compound, symmetry, theory, colour CIELAB (L*), colour CIELAB (a*), colour CIELAB (b*), colour CIELAB (C*)
ZrCuKTe2Se, No. 63, r²SCAN+rVV10, 69, -1, 11, 11
AuPt3As8, No. 148, DFT-r2SCAN, 78, 0.00, 0.00, 0.00
RhTe2S6, No. 12, r²SCAN+rVV10, 68, -1, -3, 3
Cu3Mg, No. 139, DFT-r2SCAN, 88, 5, 27, 27
ZnCuTi4C2, No. 187, DFT-r2SCAN, 70, 1, -4, 4
Ag4Mg3, No. 148, DFT-r2SCAN, 85, 7, -10, 12
Cu2PtSc, No. 139, DFT-r2SCAN, 75, -1, -4, 4
BaAg6In6, Immm, DFT-r2SCAN, 89, 0.00, 3, 3
AlCu, No. 59, DFT-r2SCAN, 86, 0.00, -2, 2
Al15GaCu4La5, No. 107, DFT-r2SCAN, 81, 1, 1, 2
Ga2Mg3Ca, No. 12, DFT-r2SCAN, 83, 1, -1, 2
SnTl3Ca4, No. 123, DFT-r2SCAN, 84, 6, 16, 17